DFT results

* hydroxylated α-cristobalite SiO2(101) (single silanols, 4.9 OH/nm²), reaction O-Zr(C5H5)(NMe2)2* + H2O2 → O-Zr(C5H5)(NMe2)(OOH)* + HNMe2 (co-reactant's ligand exchange; following O-H* + ZrCp(NMe2)3 → O-Zr(C5H5)(NMe2)2* + HNMe2; the grafted Zr is bonded to one O of the surface), computational cell spanning 1.63 nm^2: transition-state theory on rev-vdW-DF2//r2SCAN+rVV10 (remark: r2SCAN+rVV10 missed its lab check on barriers; a barrierless path may exist; a lower path may exist) base-10 logarithm of the forward reaction rate (s⁻¹ per vacant site) for the gaseous reactant at 1 Torr and 200 °C 4.7, base-10 logarithm of the forward reaction rate (s⁻¹ per vacant site) for the gaseous reactant at 1 Torr and 300 °C 4.0, base-10 logarithm of the forward reaction rate (s⁻¹ per vacant site) for the gaseous reactant at 1 Torr and 400 °C 3.5
* Si0.5Ge0.5(100)-(2×1), with one Cl on each dimer atom, etch step (*Si)SiCl3 + Cl(g) → *Si• + SiCl4(g) (Cl• breaking the last Si-Si back bond; once the site has reacted with 2 Cl2), Si site, starting bond distances to Cl/Cl/Cl/Si = 2.05/2.06/2.06/2.46 Å, 1.22 nm² cell: transition-state theory on HSE06-D3(BJ)//r2SCAN+rVV10 (remark: this method missed its lab check on barriers; includes the strain of a crowded layer; one random arrangement of the alloy; semilocal DFT tends to lower or remove radicals' barriers; without the halogen atom's spin-orbit coupling) log10 of the rate per vacant site in s⁻¹ for barrier crossing from the gas phase, 1 Torr and 25 °C -0.3, log10 of the rate per vacant site in s⁻¹ for barrier crossing from the gas phase, 1 Torr and 250 °C 1.7, log10 of the rate per vacant site in s⁻¹ for barrier crossing from the gas phase, 1 Torr and 600 °C 2.7
* otherwise clean InAs(001)-β2(2×4), reaction PH3(g) + CH3* → PH2* + CH4(g) (exchange with a surface group; the molecule's H atom bonds to the surface group's C atom, and the rest of the molecule stays on the surface) at a surface In atom at the trench's edge, a neighbouring As bears H, 2.96 nm² cell: transition-state theory on HSE06-D3(BJ)//r2SCAN+rVV10 (remark: not checked against measurements) log₁₀ of the rate of crossing the barrier from the gas, per free site, in s⁻¹, at p = 1 Torr and T = 400 °C -1.1, log₁₀ of the rate of crossing the barrier from the gas, per free site, in s⁻¹, at p = 1 Torr and T = 550 °C -0.5, log₁₀ of the rate of crossing the barrier from the gas, per free site, in s⁻¹, at p = 1 Torr and T = 700 °C -0.1, common logarithm of the rate constant in s⁻¹ for the adsorbed reactant to cross the barrier at 400 °C 3.5, common logarithm of the rate constant in s⁻¹ for the adsorbed reactant to cross the barrier at 550 °C 5.1, common logarithm of the rate constant in s⁻¹ for the adsorbed reactant to cross the barrier at 700 °C 6.2
* hydroxylated α-Al2O3(0001), with 15.3 bridging OH per nm², reaction O-H* + GeCl4 → O-GeCl3* + HCl (first ligand exchange), 1.37 nm² cell: transition-state theory on rev-vdW-DF2//r2SCAN+rVV10 (remark: r2SCAN+rVV10 missed its lab check on barriers) base-10 logarithm of the forward reaction rate (s⁻¹ per vacant site) for the gaseous reactant at 1 Torr and 100 °C -0.7, base-10 logarithm of the forward reaction rate (s⁻¹ per vacant site) for the gaseous reactant at 1 Torr and 200 °C -0.3, base-10 logarithm of the forward reaction rate (s⁻¹ per vacant site) for the gaseous reactant at 1 Torr and 300 °C 0.0, base-10 logarithm of the forward reaction rate (s⁻¹ per vacant site) for the gaseous reactant at 1 Torr and 400 °C 0.2, lg(k/s⁻¹) for passage over the barrier from the adsorbed state at 100 °C 5.2, lg(k/s⁻¹) for passage over the barrier from the adsorbed state at 200 °C 6.6